| Compound | Space group | Case | Theory | Remark | Mean electron effective mass [m_e] |
|---|---|---|---|---|---|
| rhombohedral YSc2InN4 | R-3m | uniaxial strain ε = -2.4% along [0001] | optB88-vdW | - | 0.41 |
| ZnHgBr4 | - | sheet, +2.4% biaxial strain in its plane | PBE+D4 | doubtful | 0.48 |
| tetragonal ordered PbZr0.5Ti0.5O3 | I4/m | - | GGA-PBE | doubtful | 0.84 |
| monoclinic Sb4S2TeSeI4 | Pm | [010], [100] shear strain component = +3.6% | MS2 | - | 0.33 |
| Al2InGaO6 | P-3m1 | - | GGA-PBEsol | - | 0.28 |
| monoclinic YGaInN3 | Cm | - | GGA-PBEsol | - | 0.33 |
| ZnAl2S4 | Fd-3m | -0.8% uniaxial strain along [110] | GGA-PBE | - | 0.36 |
| KCoO2 | Cmme | - | GGA-PBEsol | doubtful | 2.90 |
| monoclinic TaNbO5 | Cm | -1.5% isotropic strain within the (001) plane | GGA-PBE | - | 0.81 |
| monoclinic ordered Ge0.25Si0.75O2 | C2/m | - | DFT-LDA | - | 0.49 |
| monoclinic ordered Sn0.125Ge0.875Se | Cm | +1.6% isotropic strain within the (001) plane | r²SCAN+rVV10 | doubtful: the k-points may have missed a band edge, or a crossing of bands | 0.71 |
| orthorhombic IrHf2NbO8 | Cmm2 | - | DFT-LDA | doubtful | 0.62 |
| monoclinic SnPtS4 | C2/m | - | DFT-LDA | - | 0.39 |
| trigonal Ga3Al3P5As | P3m1 | +1% isotropic strain within the (0001) plane | GGA-PBEsol | doubtful | 0.18 |
| monoclinic HfGeSiO6 | P2 | - | r2SCAN meta-GGA | - | 0.61 |
| MgHF | F-43m | - | TPSS | doubtful | 0.48 |
| monoclinic Ce3ZrO8 | C2/m | -0.75% isotropic strain within the (100) plane | GGA-PBEsol | doubtful | 6.30 |
| SnZr3O8 | Amm2 | on the lattice of CeZr3O8 | rev-vdW-DF2 | - | 0.62 |
| LaBiAl2O6 | P-3m1 | - | revPBE | - | 0.48 |
| Ti2N2O | Cmc21 | - | GGA-PBE | - | 0.95 |
| Sc2SeTe2 | - | 2D slab, +2.4% in-plane uniaxial strain perpendicular to the shortest lattice vector | GGA-PBEsol | doubtful | 0.50 |
| monoclinic ordered Si0.5Ge0.5 | P21/m | +2.4% isotropic strain within the (001) plane | r2SCAN meta-GGA | - | 0.15 |
| monoclinic ordered Sn0.5Ge0.5Se0.25S0.5Te0.25 | Pm | +1.6% [001] uniaxial strain, lateral dimensions fixed | DFT-LDA | - | 0.43 |
| rhombohedral Al4C3 | R-3m | +3% equibiaxial strain in (0001), other strain components zero | GGA-PBEsol | doubtful | 0.32 |
| Sn3N4 | I-43d | - | GLLB-SC | - | 0.12 |
| In3GaSe3S | - | sheet | GGA-PBE | - | 0.19 |
| cubic ordered LiZn0.25Cd0.75As | P-43m | pressure: 4 GPa | GGA-PBE | - | 0.03 |
| monoclinic ordered Ge0.5Si0.5O2 | P21/c | -1.2% isotropic strain within the (010) plane | GGA-PBE | - | 0.36 |
| monoclinic ordered ZnSe0.5S0.25Te0.25 | Pm | +0.75% isotropic strain within the (010) plane | GGA-PBE | - | 0.11 |
| LaBiSc2O6 | P-3m1 | - | AM05 | - | 0.53 |
| SbVBr8 | P2 | - | PBE+D3(BJ) | doubtful: the gap is so narrow that the bands may be inverted | 1.03 |
| Sr2ZnMoO6 | Fm-3m | -1% biaxial strain in the (110) plane | GGA-PBE | doubtful | 1.61 |